Simulation summary

Formula  Symmetry  Theory  Remark  Result  experiment
NbVF6  P-1, #2  r²SCAN  -  density 3.70 g/cm^3; cohesive energy Ec 5.24 eV per atom  -
M'-type terbium tantalate  -  GGA-PBE  4f moments left out  total magnetic moment per atom 0.00 μ_B/atom  -
CrMoF6  Fm-3m, #225  r²SCAN  -  total magnetic moment per atom 0.00 μ_B/atom  -
rhenium tetrafluoride (ReF4)  Cmce, #64  r²SCAN  -  maximum atomic magnetic moment μ_max 1.32 Bohr magnetons; magnetization 0.00 T; energy gain of the FM state over the most stable alternative spin configuration -61 meV per magnetic atom  -
Mg3ZnO4  Pm-3m  HSE  -  calculated minimum direct energy gap 5.29 eV  -
LaErSeS2  Pnma, #62  GGA-PBE  4f moments left out  total magnetic moment per atom 0.00 μ_B/atom  -
HfNbIr2Si2  Pmn2_1, #31  r²SCAN  -  density 12.94 g/cm^3; cohesive energy Ec 7.10 eV per atom; DOS at the Fermi level 0.51 per eV per atom  -
NaLa2TaO6  R3  DD-r²SCANH with spin-orbit coupling  -  DD-r2SCANH minimum direct gap minus fundamental gap 0.00 eV  -
potassium disulfate (K2S2O7)  C2/c, #15  r²SCAN  -  ΔEf -1.81 eV per atom  formation enthalpy -1986.6 kJ/mol (298 K)
LaMnFeSi2  I-4m2  r²SCAN  -  density 5.80 g/cm^3; cohesive energy Ec 4.77 eV per atom  -
Li2EuCu2Ge2  R-3m, #166  GGA-PBE  -  total magnetic moment per atom 0.93 μ_B/atom  -
GdNb2B2H4  Cmmm  r²SCAN  -  maximum atomic magnetic moment μ_max 6.89 Bohr magnetons; magnetization 0.00 T; spin polarization ratio at the Fermi energy (absolute value) 0.0 %; energy gain of the FM state over the most stable alternative spin configuration -5.5 meV per magnetic atom  -
copper(III) fluoride (CuF3)  R-3c, #167  r²SCAN  -  total magnetic moment per atom 0.00 μ_B/atom  -
BaAuSb  P6_3/mmc, #194  GGA-PBE  -  density 7.93 g/cm^3; energy above the convex hull of competing phases -159 meV per atom; cohesive energy Ec 3.48 eV per atom; DOS at the Fermi level 0.04 per eV per atom  -
KPd2S3  R-3m, #166  HSE  -  calculated Eg 1.87 eV  -
platinum diselenide (PtSe2)  P-3m1, #164  r²SCAN  -  density 8.40 g/cm^3; energy above the convex hull of competing phases -114 meV per atom; cohesive energy Ec 4.04 eV per atom  density 9.53 g/cm³